{"compound": "C12H18Br2N2O2", "space_group": "No. 2", "method": "r2SCAN+rVV10 shifted to the HSE06 gap", "refractive index at 589 nm for light polarized at 26° to a": 1.63, "index of refraction at 589 nm along a principal axis tilted 41° from b": 1.89, "index of refraction at 589 nm along a principal axis tilted 51° from b": 2.07}
{"compound": "Ag4Zn", "space_group": "No. 71", "method": "r²SCAN", "L*": 94, "a*": 0.00, "CIE 1976 b* coordinate": 7, "CIE 1976 a,b chroma": 7}
{"compound": "Sc2MgTiC", "space_group": "No. 123", "method": "r²SCAN", "Vzz(Sc) [×10²¹ V/m²]": -8.06, "asymmetry parameter of the electric field gradient at Sc": 0.10, "Sc NQCC (absolute value) [MHz]": 42.9, "highest Sc NQR frequency [MHz]": 9.18, "Vzz(Mg) [×10²¹ V/m²]": 0.45, "asymmetry parameter of the electric field gradient at Mg": 0.34}
{"compound": "Ti2WAl", "space_group": "No. 225", "method": "r²SCAN", "modulus of rigidity (G) [GPa]": 62.0, "Young's modulus [GPa]": 165, "Poisson ratio (ν)": 0.33, "D_calc [g/cm^3]": 8.00, "bulk modulus [GPa]": 166, "elastic anisotropy index Aᵁ": 0.11}
{"compound": "ScTi2Pd2In3", "space_group": "Amm2", "method": "r²SCAN", "plasma energy [eV]": 3.26, "root-mean-square Fermi velocity [×10⁵ m/s]": 3.44, "electrical resistivity times electron MFP [×10⁻¹⁶ Ω m²]": 17.6, "minimum plasma energy ħω_p [eV]": 2.32, "largest intraband plasma frequency [eV]": 4.37, "ρ0λ along the best axis [×10⁻¹⁶ Ω m²]": 11.3}
{"compound": "Sc6IrGe2", "space_group": "No. 189", "method": "r²SCAN", "magnon energy bandwidth [meV]": 296}
{"compound": "C17H17N3O2S", "space_group": "No. 4", "method": "r2SCAN+rVV10 shifted to the HSE06 gap", "direct optical absorption onset E_onset at 1 μm⁻¹ [eV]": 4.51, "theoretical absorption onset relative to the band gap [eV]": 0.01, "direct optical absorption onset E_onset at 10 μm⁻¹ [eV]": 4.53, "direct absorption coefficient at 589 nm [per μm]": 0.00, "ideal solar conversion efficiency of a 0.5 micron thick PV cell without phonon-assisted absorption [%]": 0.0}
{"compound": "Ta6Fe5Ru", "space_group": "No. 65", "method": "r²SCAN", "absolute local spin moment on Ta including SOC [μB]": 0.23, "absolute local spin moment on Fe including SOC [μB]": 1.72, "total spin magnetic moment with spin-orbit coupling [μB per formula unit]": 5.90}
{"compound": "Zr4CuN2", "space_group": "No. 63", "method": "r²SCAN", "absorptive part ε2 of the interband dielectric function averaged from 800 to 2500 nm": 31}
{"compound": "C15H9BrN2O", "space_group": "No. 2", "method": "r2SCAN+rVV10", "44 component of the elastic stiffness tensor in Voigt notation [GPa]": 13.3, "55 component of the elastic stiffness tensor in Voigt notation [GPa]": 10.6, "66 component of the elastic stiffness tensor in Voigt notation [GPa]": 6.7, "14 component of the elastic stiffness tensor in Voigt notation [GPa]": 2.5, "15 component of the elastic stiffness tensor in Voigt notation [GPa]": 2.2, "16 component of the elastic stiffness tensor in Voigt notation [GPa]": 3.3}
{"compound": "Ag2SnTe3", "space_group": "No. 43", "method": "r2SCAN+rVV10", "11 component of the elastic stiffness tensor in Voigt notation [GPa]": 59.2, "12 component of the elastic stiffness tensor in Voigt notation [GPa]": 27.5, "13 component of the elastic stiffness tensor in Voigt notation [GPa]": 36.7, "22 component of the elastic stiffness tensor in Voigt notation [GPa]": 66.6, "23 component of the elastic stiffness tensor in Voigt notation [GPa]": 37.8, "33 component of the elastic stiffness tensor in Voigt notation [GPa]": 49.7}
{"compound": "Ni2Pt", "space_group": "Immm", "method": "r²SCAN", "volume [Å^3/atom]": 12.3}
{"compound": "WCr2Si6", "space_group": "No. 21", "method": "r²SCAN", "11 component of the elastic stiffness tensor in Voigt notation [GPa]": 439, "12 component of the elastic stiffness tensor in Voigt notation [GPa]": 78.1, "13 component of the elastic stiffness tensor in Voigt notation [GPa]": 120, "22 component of the elastic stiffness tensor in Voigt notation [GPa]": 453, "23 component of the elastic stiffness tensor in Voigt notation [GPa]": 122, "33 component of the elastic stiffness tensor in Voigt notation [GPa]": 453}
{"compound": "Sr2AgBiS4", "space_group": "No. 10", "method": "r2SCAN+rVV10", "electron density-of-states effective mass [m_0]": 0.85, "effective conduction band density of states (300 K) [per cm³]": 2e+19, "energy difference between the first and second conduction bands [eV]": 0.91, "mh [m_0]": 0.73, "valence-band density-of-states effective mass [m_0]": 1.3, "Nv at room temperature [per cm³]": 3.5e+19}
{"compound": "Rh4CuGe2", "space_group": "R-3m", "method": "r²SCAN", "formation energy [eV/atom]": -0.41}
{"compound": "TbSeBr", "space_group": "Pmmn", "method": "r2SCAN+rVV10", "valence-band density-of-states effective mass [m_0]": 2.3, "Nv at room temperature [per cm³]": 8.7e+19, "energy separation between the two highest valence bands [eV]": 0.00}
{"compound": "La4ZrN4", "space_group": "No. 166", "method": "r2SCAN+rVV10", "remark": "elastically unstable", "D_calc [g/cm^3]": 6.90}
{"compound": "Y8Ag2In", "space_group": "No. 12", "method": "r²SCAN", "Y 4d contribution to N(EF) in states per eV per Y atom": 0.61, "Ag 4d contribution to N(EF) in states per eV per Ag atom": 0.041, "In 5s contribution to N(EF) in states per eV per In atom": 0.019, "In 5p contribution to N(EF) in states per eV per In atom": 0.20}
{"compound": "Pd3Au3In", "space_group": "No. 166", "method": "r²SCAN", "reflectivity (450 nm) [%]": 50, "reflectivity (550 nm) [%]": 59, "reflectivity (633 nm) [%]": 63, "reflectivity (650 nm) [%]": 64}
{"compound": "AgBIF4", "space_group": "No. 12", "method": "HSE", "theoretical direct band gap [eV]": 1.35, "theoretical Eg (with SOC) [eV]": 0.69, "theoretical minimum direct band gap with spin-orbit coupling [eV]": 1.18}
{"compound": "CeU2O7", "space_group": "No. 12", "method": "r2SCAN+U shifted to the HSE06 gap", "static refractive index n(0)": 2.41, "electronic part of the relative permittivity (εel)": 5.80, "index of refraction at 589 nm": 2.96, "long-wavelength refractive-index anisotropy": 0.202, "birefringence Δn at 589 nm": 0.664, "direct optical absorption onset E_onset at 1 μm⁻¹ [eV]": 2.03}
{"compound": "K2FeF5·H2O", "space_group": "No. 15", "method": "HSE", "theoretical direct band gap [eV]": 5.13}
{"compound": "InSCl", "space_group": "No. 14", "method": "r2SCAN+rVV10", "linear pressure coefficient of Eg [meV/GPa]": -10.4, "theoretical derivative of the band gap with respect to ln V [eV]": 0.23, "theoretical derivative of the smallest direct gap with respect to ln V [eV]": 0.23, "bulk modulus [GPa]": 21.9}
{"compound": "V2Rh9Zn", "space_group": "No. 123", "method": "r²SCAN", "spectral width of the hyperbolic regime [eV]": 0.00, "absorptive part ε2 of the interband dielectric function averaged from 800 to 2500 nm": 77}